Simulation summary

ScSbTe₃ (space group #62) was studied in G₀W₀@r2SCAN (with r2SCAN's spin-orbit coupling added), where its calculated G0W0+SOC direct band gap equals 1.14 eV and its calculated energy difference between the lowest direct and fundamental quasiparticle gaps (G₀W₀ including spin–orbit coupling) equals 0.03 eV.
Within G₀W₀@r2SCAN (with r2SCAN's spin-orbit coupling added), cubic BAs (space group F-43m) is found to have a calculated G0W0+SOC direct band gap of 4.10 eV and a calculated energy difference between the lowest direct and fundamental quasiparticle gaps (G₀W₀ including spin–orbit coupling) of 2.10 eV.
Sr₂WO₅ (space group #1) was studied in G₀W₀@r2SCAN (with r2SCAN's spin-orbit coupling added), where its calculated G0W0+SOC direct band gap equals 5.01 eV and its calculated energy difference between the lowest direct and fundamental quasiparticle gaps (G₀W₀ including spin–orbit coupling) equals 0.11 eV.
Y₃ScO₆ (space group #206) was studied in G₀W₀@r2SCAN (with r2SCAN's spin-orbit coupling added), where its calculated G0W0+SOC direct band gap equals 5.90 eV and its calculated energy difference between the lowest direct and fundamental quasiparticle gaps (G₀W₀ including spin–orbit coupling) equals 0.00 eV.
Within G₀W₀@r2SCAN (with r2SCAN's spin-orbit coupling added), ordered GeTe₀.₇₅S₀.₂₅ (space group #7) is found to have a calculated G0W0+SOC direct band gap of 0.92 eV and a calculated energy difference between the lowest direct and fundamental quasiparticle gaps (G₀W₀ including spin–orbit coupling) of 0.06 eV.
ordered CdSnAs₁.₅P₀.₅ (space group #5) was studied in G₀W₀@r2SCAN (with r2SCAN's spin-orbit coupling added), where its calculated G0W0+SOC direct band gap equals 0.35 eV and its calculated energy difference between the lowest direct and fundamental quasiparticle gaps (G₀W₀ including spin–orbit coupling) equals 0.00 eV.
Within G₀W₀@r2SCAN (with r2SCAN's spin-orbit coupling added), HgCd₂SeS₂ (space group #36) is found to have a calculated G0W0+SOC direct band gap of 1.47 eV and a calculated energy difference between the lowest direct and fundamental quasiparticle gaps (G₀W₀ including spin–orbit coupling) of 0.00 eV.
Within G₀W₀@r2SCAN (with r2SCAN's spin-orbit coupling added), arsenic(V) sulfide (space group #43) is found to have a calculated G0W0+SOC direct band gap of 3.58 eV and a calculated energy difference between the lowest direct and fundamental quasiparticle gaps (G₀W₀ including spin–orbit coupling) of 0.12 eV.
chalcopyrite lithium gallium ditelluride was studied in G₀W₀@r2SCAN (with r2SCAN's spin-orbit coupling added), where its calculated G0W0+SOC direct band gap equals 2.81 eV and its calculated energy difference between the lowest direct and fundamental quasiparticle gaps (G₀W₀ including spin–orbit coupling) equals 0.09 eV.
Within G₀W₀@r2SCAN (with r2SCAN's spin-orbit coupling added), bismuth scandium oxide (space group #161) is found to have a calculated G0W0+SOC direct band gap of 4.45 eV and a calculated energy difference between the lowest direct and fundamental quasiparticle gaps (G₀W₀ including spin–orbit coupling) of 0.13 eV.
PbZrO₄ (space group #88) was studied in G₀W₀@r2SCAN (with r2SCAN's spin-orbit coupling added), where its calculated G0W0+SOC direct band gap equals 3.06 eV and its calculated energy difference between the lowest direct and fundamental quasiparticle gaps (G₀W₀ including spin–orbit coupling) equals 0.00 eV.
Ag₂GaBS₄ (space group #82) was studied in G₀W₀@r2SCAN (with r2SCAN's spin-orbit coupling added), where its calculated G0W0+SOC direct band gap equals 3.01 eV and its calculated energy difference between the lowest direct and fundamental quasiparticle gaps (G₀W₀ including spin–orbit coupling) equals 0.14 eV.
Within G₀W₀@r2SCAN (with r2SCAN's spin-orbit coupling added), Bi₂OSe₂ (space group #129) is found to have a calculated G0W0+SOC direct band gap of 0.67 eV and a calculated energy difference between the lowest direct and fundamental quasiparticle gaps (G₀W₀ including spin–orbit coupling) of 0.00 eV.
chalcopyrite silver indium ditelluride was studied in G₀W₀@r2SCAN (with r2SCAN's spin-orbit coupling added), where its calculated G0W0+SOC direct band gap equals 0.83 eV and its calculated energy difference between the lowest direct and fundamental quasiparticle gaps (G₀W₀ including spin–orbit coupling) equals 0.00 eV.
Within G₀W₀@r2SCAN, C₁₈S₂F₁₀ (space group #2) is found to have a calculated G0W0+SOC direct band gap of 4.05 eV and a calculated energy difference between the lowest direct and fundamental quasiparticle gaps (G₀W₀ including spin–orbit coupling) of 0.00 eV.
ZnBeTe₂ (space group #115) was studied in G₀W₀@r2SCAN (with r2SCAN's spin-orbit coupling added), where its calculated G0W0+SOC direct band gap equals 2.98 eV and its calculated energy difference between the lowest direct and fundamental quasiparticle gaps (G₀W₀ including spin–orbit coupling) equals 0.24 eV.
Within G₀W₀@r2SCAN (with r2SCAN's spin-orbit coupling added), ordered Mg₀.₅Hg₀.₅GeAs₂ (space group #82) is found to have a calculated G0W0+SOC direct band gap of 0.64 eV and a calculated energy difference between the lowest direct and fundamental quasiparticle gaps (G₀W₀ including spin–orbit coupling) of 0.00 eV.